DFT results

DFT (PBE) predicts that Hf2CoPt3Si4 (C222) (at the lattice parameters of Hf2CoNi3Si4) has a calculated band gap of 0.00 eV.
DFT (PBEsol) gives TaVS5 (I4mm) (at the lattice parameters of TaNbS5) a calculated band gap of 0.00 eV.
Experimentally, LiCl (Fm-3m) has a band gap of 9.4 eV (rock salt, mostly low-temperature values). hybrid DFT (HSE06) predicts that rock-salt LiCl (Fm-3m) has a calculated band gap of 8.00 eV.
Measurements on BAs (zincblende, F-43m) find a band gap of 1.82 eV. hybrid DFT (HSE06) gives wurtzite boron monoarsenide (P6_3mc) a calculated band gap of 1.81 eV.
In the lab, HfO2 (phase not stated) shows a band gap of 5.68 eV. DFT (r2SCAN) predicts that t-hafnium dioxide has a calculated band gap of 5.27 eV.
DFT (PBEsol) predicts that Co2NiAl (Fm-3m) (under 6 GPa pressure) has a calculated band gap of 0.00 eV.
As measured, LiTaO3 (R3c) has a band gap of 4.8 eV. r2SCAN+rVV10 predicts that ferroelectric lithium metatantalate (R3c) has a calculated band gap of 4.23 eV.
DFT-LDA gives antiperovskite Sc3PbB (under 6 GPa pressure) a calculated band gap of 0.00 eV.